Computed values

CaO8V2Zr in I-4m2 by r²SCAN => calculated min. direct gap 2.89 eV
CaSSeSn in Pmm2, valence-band holes by HSE06+SOC => Seebeck coefficient at 900 K and a carrier concentration of 1e+18 cm⁻³ 71 μV/K, Seebeck coefficient at 900 K and a carrier concentration of 1e+19 cm⁻³ 169 μV/K, Seebeck coefficient at 900 K and a carrier concentration of 1e+20 cm⁻³ 114 μV/K